Formula & Space group & Theory & Result \\
\hline
barium squarate & #140 & r2SCAN meta-GGA & electrons per atom (filled shells, Ba 5p) 6.0; band centre from the valence band top (filled shells, Ba 5p) -11.87 eV; electrons per atom (filled shells, C 2p) 2.2; band centre from the valence band top (filled shells, C 2p) -6.29 eV; electrons per atom (filled shells, O 2p) 4.8; band centre from the valence band top (filled shells, O 2p) -4.42 eV \\
MgCrF5 & #19 & r2SCAN+U & mean Bader basin volume (Mg) 4.6 Å³; mean Bader basin volume (Cr) 7.5 Å³; mean Bader basin volume (F) 13.5 Å³ \\
manganese orthoarsenate & #14 & r2SCAN+U & magnetic moment 0.4 μB/atom \\
shcherbinaite (vanadia) & - & r2SCAN+rVV10 & bulk over shear modulus 1.99; longitudinal sound speed 6.15 km/s; transverse sound speed 3.37 km/s; mean sound speed 3.76 km/s; Debye temperature 485 K; minimum lattice thermal conductivity 1.3 W/(m K) \\
AgIn4Sn4 & I-42m & r2SCAN meta-GGA & bulk modulus 50 GPa \\
C7H10N6O8S & #2 & r2SCAN+rVV10 & electrons per atom (filled shells, C 2p) 2.3; band centre from the valence band top (filled shells, C 2p) -5.45 eV; electrons per atom (filled shells, H 1s) 0.5; band centre from the valence band top (filled shells, H 1s) -7.61 eV; electrons per atom (filled shells, O 2p) 4.5; band centre from the valence band top (filled shells, O 2p) -3.97 eV \\
La2Sc2CBi2 & #139 & r2SCAN+rVV10 & states at the Fermi level per eV per atom of its element (La 5d) 1.12; states at the Fermi level per eV per atom of its element (La 4f) 0.091; states at the Fermi level per eV per atom of its element (Sc 3d) 0.70; states at the Fermi level per eV per atom of its element (C 2p) 0.077; states at the Fermi level per eV per atom of its element (Bi 6s) 0.005; states at the Fermi level per eV per atom of its element (Bi 6p) 0.079 \\
Cu2PtGa & P21/m & r2SCAN meta-GGA & states at the Fermi level 0.25 per eV per atom \\
RbMnVO4 & #173 & r2SCAN+U & other spins edge below the valence band top 0.65 eV; other spins edge above the conduction band bottom 0.07 eV \\
Cs3GaTe4 & Imm2 & r2SCAN+rVV10 & states at Fermi level with spin-orbit coupling 0.42 per eV per atom \\
LiTaIr2 & #225 & r2SCAN meta-GGA & interband ε2 (0.5 eV) 60; interband ε2 (0.75 eV) 54; interband ε2 (1 eV) 55; interband ε2 (1.25 eV) 53; interband ε2 (1.5 eV) 47; interband ε2 (2 eV) 22 \\
filled skutterudite LaRu4Sb12 & - & r2SCAN meta-GGA & mean Bader basin volume (La) 23.7 Å³; mean Bader basin volume (Ru) 19.4 Å³; mean Bader basin volume (Sb) 25.5 Å³ \\
Ti2AsSe6 & #12 & r2SCAN+rVV10 & plasma frequency 2.19 eV; rms Fermi velocity 3.88 ×10⁵ m/s; resistivity times mean free path 45.0 ×10⁻¹⁶ Ω m²; lowest plasma frequency 0.74 eV; highest plasma frequency 3.27 eV; resistivity times mean free path along best axis 22.6 ×10⁻¹⁶ Ω m² \\
CsRb2InI4 & #10 & r2SCAN+rVV10 & formation energy -1.4 eV/atom \\
Sr3In4Ga2 & C2/m & r2SCAN meta-GGA & nearest neighbours (In–Ga) 2.74 Å; nearest neighbours (Sr–Ga) 3.37 Å; nearest neighbours (Sr–In) 3.38 Å \\
Rb2MnS2 & #72 & r2SCAN+rVV10 & bulk modulus 28 GPa \\
BaGd2PdO5 & #127 & r2SCAN meta-GGA & mean Bader basin volume (Ba) 22.4 Å³; mean Bader basin volume (Gd) 13.8 Å³; mean Bader basin volume (Pd) 16.1 Å³; mean Bader basin volume (O) 12.5 Å³ \\
Cu5As & Cmme & r2SCAN meta-GGA & reflectance (450 nm) 61 %; reflectance (550 nm) 66 %; reflectance (633 nm) 69 %; reflectance (650 nm) 70 % \\
Pd8Al2Sn & Immm & r2SCAN meta-GGA & plasma frequency 5.11 eV; rms Fermi velocity 7.15 ×10⁵ m/s; resistivity times mean free path 14.0 ×10⁻¹⁶ Ω m²; lowest plasma frequency 4.80 eV; highest plasma frequency 5.49 eV; resistivity times mean free path along best axis 12.0 ×10⁻¹⁶ Ω m² \\
Li2Pd3B & #212 & r2SCAN meta-GGA & colour CIELAB (L*) 79; colour CIELAB (a*) -1; colour CIELAB (b*) -1; colour CIELAB (C*) 1 \\
CaLaMg2Ni & P4/mmm & r2SCAN meta-GGA & formation energy -0.1 eV/atom \\
Tl2AgHg2Br8 & #12 & r2SCAN+rVV10 & states at the Fermi level 0.14 per eV per atom \\
BaCu2Zn & #59 & r2SCAN meta-GGA & resistivity times mean free path along worst axis 51.7 ×10⁻¹⁶ Ω m² \\
CuNiRhO4 & #74 & r2SCAN+U & formation energy -1.0 eV/atom \\